Task: estimate the r2SCAN result for Mn<sub>3</sub>Al<sub>5</sub> (space group #122).
Answer: largest atomic moment 3.38 μB, magnetisation 0.00 T, size of the spin polarisation at Fermi level 0.00 % and lead of parallel spins over the best other order -21 meV per magnetic atom

Q: What does r2SCAN give for MnPt<sub>2</sub>B (space group #63)?
A: The largest atomic moment is 4.16 μB, the magnetisation is 0.00 T, the size of the spin polarisation at Fermi level is 0.00 % and the lead of parallel spins over the best other order is -43 meV per magnetic atom.

Q: What does r2SCAN give for MnCd (space group #221) (remark: the magnetic order is undecided)?
A: The largest atomic moment is 4.16 μB, the magnetisation is 1.32 T, the size of the spin polarisation at Fermi level is 40 % and the lead of parallel spins over the best other order is 1 meV per magnetic atom.

Task: estimate the r2SCAN result for Mn5Ge (space group Cmmm) (remark: the magnetic order is undecided).
Answer: largest atomic moment 3.72 μB, magnetisation 0.33 T and size of the spin polarisation at Fermi level 2 %

Task: estimate the r2SCAN result for TiTaMn2Ge2 (space group P-62m).
Answer: largest atomic moment 3.27 μB, magnetisation 0.71 T, size of the spin polarisation at Fermi level 15 % and lead of parallel spins over the best other order 6 meV per magnetic atom

Task: estimate the r2SCAN+rVV10 result for Nb<sub>2</sub>S<sub>3</sub> (space group #58) (remark: the magnetic order is undecided).
Answer: largest atomic moment 0.40 μB, magnetisation 0.00 T, size of the spin polarisation at Fermi level 0.00 % and lead of parallel spins over the best other order -3.2 meV per magnetic atom

Task: estimate the r2SCAN result for Zr4V5Mo3 (space group P-6m2).
Answer: largest atomic moment 1.14 μB, magnetisation 0.07 T and size of the spin polarisation at Fermi level 22 %

Task: estimate the r2SCAN+U result for Na3CrO4 (space group Pmn21) (remark: the magnetic order is undecided).
Answer: largest atomic moment 0.78 μB, magnetisation 0.10 T and lead of parallel spins over the best other order 1 meV per magnetic atom

Q: What does r2SCAN+U give for ScMoO3 (space group R-3)?
A: The largest atomic moment is 1.73 μB, the magnetisation is 0.00 T and the lead of parallel spins over the best other order is -169 meV per magnetic atom.

Q: What does r2SCAN give for FeNi2Si3 (space group Pnma)?
A: The largest atomic moment is 1.20 μB, the magnetisation is 0.00 T, the size of the spin polarisation at Fermi level is 0.00 % and the lead of parallel spins over the best other order is -33 meV per magnetic atom.

Task: estimate the r2SCAN+U result for Zn<sub>8</sub>Fe<sub>2</sub>O<sub>11</sub> (space group #3).
Answer: largest atomic moment 3.79 μB, magnetisation 0.00 T and lead of parallel spins over the best other order -232 meV per magnetic atom

Q: What does r2SCAN give for Y<sub>5</sub>N<sub>4</sub> (space group #166)?
A: The largest atomic moment is 0.23 μB, the magnetisation is 0.00 T and the size of the spin polarisation at Fermi level is 0.00 %.

Task: estimate the r2SCAN result for B1 Cr3 Zn1 (space group Cmcm).
Answer: largest atomic moment 2.65 μB, magnetisation 0.33 T and size of the spin polarisation at Fermi level 52 %

Q: What does r2SCAN give for HfTaMoFe<sub>6</sub> (space group #109)?
A: The largest atomic moment is 2.53 μB, the magnetisation is 1.30 T, the size of the spin polarisation at Fermi level is 21 % and the lead of parallel spins over the best other order is 81 meV per magnetic atom.

Task: estimate the r2SCAN result for Cu<sub>2</sub>GeO<sub>5</sub> (space group #15).
Answer: largest atomic moment 0.93 μB, magnetisation 0.00 T and lead of parallel spins over the best other order -58 meV per magnetic atom

Task: estimate the HSE06 result for MgReO3 (space group P-1).
Answer: largest atomic moment 0.99 μB and magnetisation 0.00 T

Task: estimate the r2SCAN+U result for Sc3WO6 (space group R-3).
Answer: largest atomic moment 1.46 μB, magnetisation 0.00 T and lead of parallel spins over the best other order -293 meV per magnetic atom

Q: What does r2SCAN give for CsMnIrH<sub>6</sub> (space group #198)?
A: The largest atomic moment is 3.94 μB, the magnetisation is 0.00 T and the lead of parallel spins over the best other order is -29 meV per magnetic atom.

Task: estimate the r2SCAN result for Rb<sub>5</sub>ZnGeBr<sub>3</sub> (space group #115).
Answer: largest atomic moment 0.16 μB and magnetisation 0.00 T

Task: estimate the r2SCAN+U result for Ti2WO6 (space group Pbcn).
Answer: largest atomic moment 0.85 μB, magnetisation 0.00 T and lead of parallel spins over the best other order -78 meV per magnetic atom

Task: estimate the r2SCAN result for TiCr<sub>2</sub>In (space group #131).
Answer: largest atomic moment 3.35 μB, magnetisation 0.00 T, size of the spin polarisation at Fermi level 0.00 % and lead of parallel spins over the best other order -580 meV per magnetic atom

Q: What does r2SCAN+U give for MnScTiO<sub>5</sub> (space group #62)?
A: The largest atomic moment is 3.30 μB, the magnetisation is 0.00 T and the lead of parallel spins over the best other order is -22 meV per magnetic atom.

Q: What does r2SCAN give for Mn<sub>2</sub>Fe<sub>2</sub>Co (space group #166)?
A: The largest atomic moment is 3.48 μB, the magnetisation is 2.66 T, the size of the spin polarisation at Fermi level is 42 % and the lead of parallel spins over the best other order is 21 meV per magnetic atom.

Task: estimate the r2SCAN+rVV10 result for HoMnPS (space group #14) (remark: 4f moments left out).
Answer: largest atomic moment 3.69 μB, magnetisation 0.00 T and lead of parallel spins over the best other order -339 meV per magnetic atom